{"formula": "pyrochlore Rh2Bi2O7", "xc": "r²SCAN", "site-resolved magnetic moment (Rh) [Bohr magnetons]": 0.07}
{"formula": "IrRu2V", "sg": "Amm2, orthorhombic", "xc": "r²SCAN", "site-resolved magnetic moment (Ir) [Bohr magnetons]": -0.08}
{"formula": "PtNi5", "sg": "Cm, monoclinic", "xc": "r²SCAN", "site-resolved magnetic moment (Pt) [Bohr magnetons]": 0.32}
{"formula": "MoSc2Na2O6", "sg": "C2/m, monoclinic", "xc": "r2SCAN+U", "site-resolved magnetic moment (Mo) [Bohr magnetons]": 1.13}
{"formula": "EuCaH2I2", "sg": "P4mm, tetragonal", "xc": "r2SCAN+rVV10", "site-resolved magnetic moment (Eu) [Bohr magnetons]": 6.69}
{"formula": "NpCs2Cl4F2", "sg": "C2/m, monoclinic", "xc": "r2SCAN+rVV10", "site-resolved magnetic moment (Np) [Bohr magnetons]": 2.51}
{"formula": "Tl4CaPu3O12", "sg": "Im-3m", "xc": "r²SCAN", "site-resolved magnetic moment (Pu) [Bohr magnetons]": 1.98}
{"formula": "C10H10Br2Cl4CuN2", "sg": "P-1, triclinic", "xc": "r2SCAN+rVV10", "site-resolved magnetic moment (Cu) [Bohr magnetons]": 0.57}
{"formula": "ZnFe14Si", "sg": "P4/mmm, tetragonal", "xc": "r²SCAN", "site-resolved magnetic moment (Zn) [Bohr magnetons]": -0.09, "site-resolved magnetic moment (Si) [Bohr magnetons]": -0.12}
{"formula": "RaCuAmS3", "sg": "Cmcm", "xc": "r²SCAN", "site-resolved magnetic moment (Cu) [Bohr magnetons]": -0.07, "site-resolved magnetic moment (Am) [Bohr magnetons]": 5.88}
{"formula": "UNi2Cs2S4", "sg": "C2/m, monoclinic", "xc": "r²SCAN", "site-resolved magnetic moment (Ni) [Bohr magnetons]": 0.86, "site-resolved magnetic moment (U) [Bohr magnetons]": -1.93}
{"formula": "Pu2MgCs2Se6", "sg": "C2/m, monoclinic", "xc": "r2SCAN+rVV10", "site-resolved magnetic moment (Pu) [Bohr magnetons]": 4.18}
{"formula": "Ca4AgBi", "sg": "C2/c", "xc": "r²SCAN", "site-resolved magnetic moment (Ag) [Bohr magnetons]": 0.04}
{"formula": "MnEuBaS3", "sg": "Cmcm, orthorhombic", "xc": "r2SCAN+rVV10", "site-resolved magnetic moment (Eu) [Bohr magnetons]": 6.68, "site-resolved magnetic moment (Mn) [Bohr magnetons]": -3.99}
{"formula": "C14 Co2Ta", "sg": "P6_3/mmc, hexagonal", "xc": "r²SCAN", "site-resolved magnetic moment (Ta) [Bohr magnetons]": 0.10}
{"formula": "CeSb3S6", "sg": "P21/m", "xc": "r2SCAN+rVV10", "site-resolved magnetic moment (Ce) [Bohr magnetons]": 0.97}